Calculated properties

Q: What does r2SCAN meta-GGA give for a H_i center in cadmium telluride (charge +1, atom: Te with 1 H at 1.67 Å and 3 Cd at 2.93 to 2.94 Å, 1.7 Å from the defect)?
A: The QTAIM atomic charge of Te in the ground state is -0.09 e and the change in Te Bader charge relative to the perfect crystal is 0.51 e.